DFT results

| compound | theory | remark | result |
|---|---|---|---|
| LiZn(100) [Fd-3m]/Cu2ZnSiTe4(001) [I-42m] interface | r2SCAN+rVV10 | this method failed a lab check: work of separation | ideal work of separation (W_sep) 1.00 J m-2 |
| R-3m Y2C(10-14) on Pnma SrY2O4(001) | r2SCAN+rVV10 | - | shortest interatomic distance across the interface 2.17 Å; interface dipole (ID) 1.11 eV |
| GaP(100)/Hf3Si2 interface | DFT-r2SCAN | - | interfacial energy σ 0.41 J m-2 |
| RuAs2(001) [Pnnm]/HfO2(101) [P4_2/nmc] heterojunction | r2SCAN+rVV10 with HSE06 band edges | - | valence-band offset (RuAs2 minus HfO2) 3.81 eV; conduction-band offset (RuAs2 minus HfO2) -1.49 eV |
| Fd-3m NdPt2(100) on Fm-3m Ni(100) | r2SCAN+rVV10 | - | ideal work of separation (W_sep) 3.53 J m-2; shortest interatomic distance across the interface 2.48 Å; ΔΦ (NdPt2 relative to Ni) -0.78 eV |
| Cd2SeTe(001)/ScB2 interface | DFT-r2SCAN | - | interfacial energy σ 0.43 J m-2 |
| KHoS2(10-14) [R-3m]/CdZnTe2(112) [P-4m2] [zincblende (110)] interface | r2SCAN+rVV10 | - | ideal work of separation (W_sep) 0.42 J m-2; shortest interatomic distance across the interface 2.59 Å; interface dipole (ID) -1.08 eV |
| KLaTe2(01-12) [R-3m]/SrCuAs(11-20) [P6_3/mmc] heterojunction | r2SCAN+rVV10 with HSE06 band edges | - | valence-band offset (KLaTe2 minus SrCuAs) -1.15 eV; conduction-band offset (KLaTe2 minus SrCuAs) 0.28 eV |
| a-Tb2O3 on Si | DFT-r2SCAN | a learned potential made the glass; this method failed its lab check | gate insulator density ρ_ins 7.695 g/cm3; insulator's high-frequency relative permittivity ε∞ 3.812 |
| Ir with Ba in solid solution (750 K) | DFT-r2SCAN | - | free energy of solute segregation to grain boundaries -3.466 eV; segregation energy at the most favorable site -3.731 eV; volume increase per atom of solute in solid solution 13.751 Å³ |
| NiAl(111) [Pm-3m]/Mo2C(101) [Pbcn] interface | r2SCAN+rVV10 | - | ideal work of separation (W_sep) 4.50 J m-2; shortest interatomic distance across the interface 1.95 Å; ΔΦ (NiAl relative to Mo2C) 0.37 eV |
| single-layer WSe2/CuZn(110) | r2SCAN+rVV10 with HSE06 band edges | this method failed a lab check: a barrier's change between two contacts, against spectra | electron Schottky barrier 0.642 eV; hole Schottky barrier 1.107 eV |